DFT results

Formula, Symmetry, Case, Method, Remark, Result
diffusion of the Ni vacancy along the coincidence interface of NiAl(110) with Ru(0001), -, "8:15 surface unit cells, twist angle 30°, in-plane strain in Ru of -0.2% and -2.2%", PBEsol, the same calculation in r2SCAN missed its lab check; an idealized interface, migration energy along [001] 1.91 eV
Ge, -, "interstitial nickel (Ni_i) diffusion, path: the lowest for long-range travel, charge 0", PBEsol, an unconfirmed saddle, migration barrier 0.27 eV
monoclinic HfO2, P21/c, "interstitial lithium (Li_i) diffusion, path: the lowest for long-range travel within one plane, charge +1", r²SCAN, not checked against measurements, "migration barrier 1.21 eV; activation volume for migration (positive when the barrier increases with pressure) 1.8 Å^3; rate of change of the diffusion barrier with equibiaxial tensile strain in the (001) plane -44 meV/%; dE_m/dε (uniaxial stress ∥ [100], tensile ε > 0) 27 meV/%"
adatom of hafnium on the D022-ordered Al3Hf(001) surface terminated by aluminum, -, "surface reconstructed within the as-cleaved cell, lowest-energy structure found", PBEsol, the same calculation in r2SCAN missed its lab check on pure metals' adatoms; its lowest form is Hf on Al's site plus Al adatom, "migration barrier 2.39 eV; diffusion activation energy Q = E_f + E_m, stoichiometric crystal at 300 °C 3.43 eV; saddle-point energy relative to the unreconstructed defect 1.14 eV"
lone iridium atom adsorbed on the (100) plane of its own fcc crystal (Ir), -, "extended 175-site supercell, bulk-truncated surface", r²SCAN, this method missed its lab check; uses lower magnetic states in which it wasn't relaxed, migration barrier 0.45 eV
Al vacancy on Al/Au-terminated fluorite AuAl2(110), -, unreconstructed surface, r²SCAN, this method missed its lab check on pure metals' adatoms; this ideal face wouldn't be stable in equilibrium, "migration energy along [-110] 0.49 eV; E_f + E_m, diffusion ∥ [-110], stoichiometric, 300 °C 1.11 eV; E_m (⊥ [-110]) 0.49 eV; Q_⊥ (E_f + E_m) for diffusion perpendicular to [-110], stoichiometric crystal at 300 °C 1.11 eV"
bixbyite In2O3, -, "interstitial beryllium (Be_i) diffusion, path: the lowest for long-range travel, charge +2", HSE06, not checked against measurements, migration barrier 1.78 eV
Ti monovacancy on the Si termination of FeB-type TiSi(110), -, "surface reconstructed within the as-cleaved cell, lowest-energy structure found", RPBE, the same calculation in r2SCAN missed its lab check on pure metals' adatoms; a lower path may exist; uses lower magnetic states in which it wasn't relaxed; this form of the face wouldn't be stable in equilibrium, "migration energy along [001] 2.69 eV; E_f + E_m, diffusion ∥ [001], stoichiometric, 300 °C 3.40 eV; E_m (⊥ [001]) 2.97 eV; Q_⊥ (E_f + E_m) for diffusion perpendicular to [001], stoichiometric crystal at 300 °C 3.68 eV"
ordered Hf0.5Zr0.5O2, Pc, "interstitial silicon (Si_i) diffusion, an ordered alloy, path: the lowest for long-range travel along one line, charge +4", PBEsol, not checked against measurements, migration barrier 2.06 eV
hexagonal close-packed Ti, -, "diffusion of the Zr_Ti-V_Ti complex, path: the lowest for long-range travel", RPBE, -, migration barrier 0.64 eV
diffusion of the W vacancy along the coincidence interface of tetragonal WSi2(110) with N-terminated TiN(111), -, "coincidence-site match of 4:9 surface cells, θ = 0.2°, TiN strain 1.2%, 0.4%", RPBE, the same calculation in r2SCAN missed its lab check; an idealized interface, "migration energy along [-111] 4.15 eV; in-plane migration barrier perpendicular to [-111] 6.52 eV; lowest-direction migration energy relative to bulk -1.60 eV; migration barrier in the easiest direction minus the bulk's, plus the segregation energy -4.09 eV"
vacant Al site on the Al/Ni-terminated (211) facet of NiAl (structure type CsCl), -, unreconstructed surface, r²SCAN, this method missed its lab check on pure metals' adatoms; a lower path may exist, "E_m (⊥ [01-1]) 1.86 eV; Q_⊥ (E_f + E_m) for diffusion perpendicular to [01-1], stoichiometric crystal at 300 °C 2.53 eV"
NbC, Fm-3m, "Ru migration by the vacancy mechanism, on Nb's site, paired with a vacancy of Nb", PBEsol on r2SCAN geometries, not checked against measurements; the ideal crystal is unstable in this method; activation energies built on it missed their lab check, "migration energy for three-dimensional diffusion 4.55 eV; E_saddle,max (solute hops) − E_min (solute–vacancy pair) 3.03 eV"
monoclinic ZrO2, -, "interstitial hydrogen (H_i) diffusion, path: the lowest for long-range travel within one plane, charge -1", r²SCAN, not checked against measurements, "migration barrier 1.49 eV; activation volume for migration (positive when the barrier increases with pressure) -0.2 Å^3; rate of change of the diffusion barrier with equibiaxial tensile strain in the (001) plane 2 meV/%; dE_m/dε (uniaxial stress ∥ [100], tensile ε > 0) 34 meV/%"
α-Al2O3, R-3c, "diffusion of the F_O-V_O complex, path: the lowest for long-range travel, charge +1", DD-r2SCAN, not checked against measurements, migration barrier 4.92 eV
adatom of calcium on the I4/mmm Al4Ca(101) surface with aluminum as the topmost layer, -, "unreconstructed, termination with the lowest surface energy", RPBE, the same calculation in r2SCAN missed its lab check on pure metals' adatoms; a lower path may exist; this ideal face wouldn't be stable in equilibrium, migration energy along [010] 1.31 eV
titanium silicide TiSi2, Fddd, "interstitial nickel (Ni_i) diffusion, lattice constants ordered as a < b < c", PBEsol on r2SCAN geometries, not checked against measurements, "migration energy for three-dimensional diffusion 1.90 eV; transition-state solution energy of Ni, highest saddle, vs. elemental bulk Ni 2.46 eV"
HfN, Fm-3m, Si migration by the interstitial mechanism, RPBE on r2SCAN geometries, not checked against measurements, "migration energy for three-dimensional diffusion 3.05 eV; transition-state solution energy of Si, highest saddle, vs. elemental bulk Si 9.94 eV; energy of the true interstitial relative to the lowest-energy configuration, in which it occupies a host site 3.03 eV; E_m for the direct interstitial mechanism, solute never residing on a host site 0.82 eV"
diffusion of the Si self-interstitial along the Σ9 (221)[1-10] symmetric tilt grain boundary in fluorite CoSi2, -, -, PBEsol, not checked against measurements; a path might leave an antisite behind, migration energy along [11-4] 1.50 eV
Mo-Al compound Mo3Al, Pm-3n, molybdenum vacancy (VMo), r²SCAN, this method missed its lab check on diffusion in compounds, "migration barrier 1.51 eV; activation energy for diffusion (formation + migration), stoichiometric crystal at 300 °C 4.78 eV"
4H-SiC, -, "interstitial lithium (Li_i) diffusion, path: the lowest for long-range travel within one plane, charge +1", PBEsol, not checked against measurements, migration barrier 1.92 eV
zirconium silicide ZrSi, Cmcm, silicon vacancy (VSi), r²SCAN, this method missed its lab check on diffusion in compounds, "migration barrier along the a axis 3.90 eV; Q_a (E_f + E_m), stoichiometric crystal at 300 °C 6.18 eV; migration energy along the c axis 0.80 eV; Q∥c (formation plus migration), stoichiometric crystal at 300 °C 3.07 eV"
tantalum nitride Ta2N, P-31m, interstitial tungsten (W_i) diffusion, optB86b-vdW on r2SCAN geometries, "not checked against measurements; a lower, disordered structure isn't counted", "migration energy in the (001) plane 0.93 eV; migration energy for three-dimensional diffusion 1.21 eV; transition-state solution energy of W, highest saddle, vs. elemental bulk W 9.64 eV"
NiSi, Pnma, "Co migration by the vacancy mechanism, on Ni's site, paired with a vacancy of Ni, axes b < a < c", PBEsol on r2SCAN geometries, not checked against measurements; activation energies built on it missed their lab check, "migration energy along [010] 2.62 eV; upper bound on the migration barrier for three-dimensional diffusion 2.96 eV; E_saddle,max (solute hops) − E_min (solute–vacancy pair) 2.62 eV"